Simulation summary

At the PBEsol ΔSCF on r2SCAN+rVV10 geometries level, a C atom (bonded to 3 H and N; one of 2 alike) of intact adsorbed HNMe2 on fluorinated monoclinic HfO₂(001) with 7.6 × 10¹⁴ bridging F atoms/cm² (coverage 0.95 per nm²) (remark: its lab check passed, but had no case like this; one of several forms of this termination; the surface is metastable, as it has a lower form) shows a C 1s core ionization energy (relative to the vacuum level of the surface with no adsorbate, calibrated using one experimental peak) of 291.38 eV.